With r²SCAN+rVV10, we obtain for Mg$_{2}$Al$_{2}$Se$_{5}$(0001) surface (#164) (Se termination above Al) a cleavage energy of 15.0 meV/Å² and a tensile surface stress averaged over directions of 0.1 N/m.
With r²SCAN+rVV10, we obtain for C$_{30}$H$_{26}$Cu$_{3}$N$_{4}$O$_{10}$(010) surface (#2) (H (out of 4 H) termination above a half-occupied layer of H, C, C, a half-occupied layer of H, C, 3 H (out of 4 H) and C, from the bulk band edges) an ionization potential of 4.46 eV.